Calculated properties

Q: What does transition-state theory on r2SCAN+rVV10 give for a single Au adatom at an A step (with a square microfacet) of Cu(111) (remark: this method missed its lab check on barriers; only a scale, as the barrier is under 3 kT)?
A: The terrace hopping rate per path at 25 °C is 7.5e+10 s⁻¹, the terrace hopping rate per path at 100 °C is 1.3e+11 s⁻¹, the terrace hopping rate per path at 250 °C is 2.4e+11 s⁻¹ and the terrace hopping rate per path at 400 °C is 3.4e+11 s⁻¹.

Task: estimate the transition-state theory on RPBE with PBEsol's prefactor result for a single Rh adatom at a B-type step on Rh(111) with 50% Mg in the edge row, at every other site (remark: the same calculation in r2SCAN+rVV10 missed its lab check on barriers; the adatom is metastable, as it's lower once it enters or rearranges the surface; the added element's arrangement is assumed).
Answer: terrace hopping rate per path at 25 °C 2.7e+08 s⁻¹, terrace hopping rate per path at 100 °C 1.6e+09 s⁻¹, terrace hopping rate per path at 250 °C 1.3e+10 s⁻¹ and terrace hopping rate per path at 400 °C 4e+10 s⁻¹

Q: What does transition-state theory on r2SCAN+rVV10 give for a single Cu adatom at a type-A step edge (square microfacet) of Ir(111) (remark: this method missed its lab check on barriers; only a scale, as the barrier is under 3 kT)?
A: The terrace hopping rate per path at 400 °C is 1.2e+11 s⁻¹.

Q: What does transition-state theory on r2SCAN+rVV10 with PBEsol's prefactor give for an isolated Cu adatom at the B-type step (triangular microfacet) on Ru(0001) (remark: this method missed its lab check on barriers; the slab's magnetism may be an artefact)?
A: The terrace hopping rate per path at 25 °C is 1.3e+10 s⁻¹ and the terrace hopping rate per path at 100 °C is 3.6e+10 s⁻¹.

Task: estimate the transition-state theory on RPBE with r2SCAN+rVV10's prefactor result for an isolated Ag adatom at a close-packed step edge of Mo(110) (remark: the same calculation in r2SCAN+rVV10 missed its lab check on barriers).
Answer: terrace hopping rate per path at 25 °C 4.8e+09 s⁻¹ and terrace hopping rate per path at 100 °C 1.3e+10 s⁻¹

Task: estimate the transition-state theory on RPBE result for a single Ru adatom at a B step (with a triangular microfacet) of Co(0001) (remark: the same calculation in r2SCAN+rVV10 missed its lab check on barriers; only a scale, as the barrier is under 3 kT).
Answer: terrace hopping rate per path at 100 °C 1e+11 s⁻¹, terrace hopping rate per path at 250 °C 2.4e+11 s⁻¹ and terrace hopping rate per path at 400 °C 3.8e+11 s⁻¹